{"compound": "O vacancy near the interface of amorphous Al2O3 on bixbyite In2O3(001)", "system": "4.7 Å into the bixbyite In2O3 from interface 1, total charge +1, reaction: H in the O vacancy → the vacancy + H on a nearby anion", "method": "r2SCAN", "remark": "one path at one site in one model; not checked against measurements", "E_TS − E_IS [eV]": 1.58, "reverse activation energy [eV]": 0.80, "total-energy change from initial to final state [eV]": 0.78}
{"compound": "near-interface Si dangling bond with two C and one N back-bonds at nitrided SiO2 on 4H-SiC(11-20)", "system": "0.6 Å into the 4H-SiC from interface 2, total charge +1, reaction: Si-H + H in a bond of the channel → bare Si + H2", "method": "HSE06", "remark": "one path at one site in one model; the bonds that change differ from those named; this method missed its lab check", "E_TS − E_IS [eV]": 0.95, "reverse activation energy [eV]": 1.05, "total-energy change from initial to final state [eV]": -0.10}
{"compound": "a regular As-As bond near the interface of Al2O3 on As-terminated In0.5Ga0.5As(001)", "system": "1.2 Å into the In0.5Ga0.5As from interface 1, the upper As-terminated (001) face of In0.5Ga0.5As against Al2O3, total charge 0, reaction: among the atoms of As-As + H2, a step that breaks As-As and H-H and forms As-H and As-H", "method": "r2SCAN", "remark": "one path at one site in one model; a more direct path may be much lower; not checked against measurements", "E_TS − E_IS [eV]": 0.97, "reverse activation energy [eV]": 0.64}
{"compound": "V_O defect in the interface region of a-SiO2 on a-InGaZnO4, interface model 2", "system": "5.4 Å into the amorphous SiO2 from interface 1, total charge 0, reaction: Si-Si + H2S → Si-SH + H-Si", "method": "HISS", "remark": "one path at one site in one model; an end point may not be fully relaxed; not checked against measurements", "E_TS − E_IS [eV]": 2.42, "reverse activation energy [eV]": 1.94, "total-energy change from initial to final state [eV]": 0.48}
{"compound": "Si dangling bond (backed by three O) near the interface of SiO2 on Si(001) under 1.5% biaxial tension", "system": "3.6 Å into the amorphous SiO2 from interface 2, total charge 0, reaction: Si• + H2 → Si-H + H", "method": "r2SCAN+rVV10", "remark": "one path at one site in one model; the same calculation in HSE06 missed its lab check", "E_TS − E_IS [eV]": 0.48, "reverse activation energy [eV]": 0.08, "total-energy change from initial to final state [eV]": 0.40}
{"compound": "an O vacancy near the interface of amorphous HfO2 on amorphous InGa3Zn2O8", "system": "2.5 Å into the amorphous InGa3Zn2O8 from interface 1, total charge 0, reaction: the O vacancy + H2 → 2 H on its cations", "method": "RPBE", "remark": "one path at one site in one model; not checked against measurements", "E_TS − E_IS [eV]": 1.54, "reverse activation energy [eV]": 1.20, "total-energy change from initial to final state [eV]": 0.34}
{"compound": "Si dangling bond back-bonded to three O atoms near the interface of SiO2 on Si0.75Ge0.25(001) strained to Si", "system": "3.6 Å into the amorphous SiO2 from interface 2, total charge 0, reaction: Si• + HCl → Si-Cl + H", "method": "r2SCAN", "remark": "one path at one site in one model; the released atom ends up bonded, not free; an end point may not be fully relaxed; more than one step, with one saddle converged; the path dips below its start; not checked against measurements", "E_TS − E_IS [eV]": 0.40}
{"compound": "non-defect Zn-O bond near the interface of a-InGaZn4O7 covered by a-Al2O3", "system": "0.2 Å into the amorphous Al2O3 from interface 1, total charge 0, reaction: Zn-O + H2O → Zn-OH + H-O", "method": "HISS", "remark": "one path at one site in one model; not checked against measurements", "E_TS − E_IS [eV]": 1.40, "reverse activation energy [eV]": 1.26, "total-energy change from initial to final state [eV]": 0.14}
{"compound": "oxygen vacancy (V_O) close to the interface between amorphous HfO2 and amorphous InGaZnO4", "system": "6.7 Å into the amorphous InGaZnO4 from interface 2, total charge +2, reaction: H in the O vacancy + H on a nearby anion → the vacancy + H2", "method": "HISS", "remark": "one path at one site in one model; the reactants have a lower arrangement; not checked against measurements", "E_TS − E_IS [eV]": 1.32, "total-energy change from initial to final state [eV]": 1.25}
{"compound": "a regular Si-Si bond near the interface of Si4O5N2 on Si(001)", "system": "1.0 Å into the Si from interface 1, total charge 0, reaction: Si-Si + HF → Si-F + H-Si", "method": "r2SCAN+rVV10", "remark": "one path at one site in one model; not checked against measurements", "E_TS − E_IS [eV]": 1.32, "reverse activation energy [eV]": 1.86, "total-energy change from initial to final state [eV]": -0.54}
{"compound": "nitrogen vacancy near the interface of silicon (001) with Si3N4", "system": "0.1 Å into the Si from interface 1, total charge +1, reaction: among the atoms of the N vacancy + H2, a step that breaks H-H and forms Si-H and Si-H", "method": "HISS", "remark": "one path at one site in one model; a more direct path may be much lower; not checked against measurements", "E_TS − E_IS [eV]": 0.37, "reverse activation energy [eV]": 2.53}
{"compound": "regular Ge-Ge bond near the Ge(001)/GeO2 interface (nitrided GeO2)", "system": "1.1 Å into the Ge from interface 2, total charge 0, reaction: among the atoms of Ge-Ge + HF, a step that breaks Ge-Ge and F-H and forms Ge-H, Ge-H and Ge-F", "method": "HSE06", "remark": "one path at one site in one model; a more direct path may be much lower; not checked against measurements", "E_TS − E_IS [eV]": 1.90, "reverse activation energy [eV]": 1.13}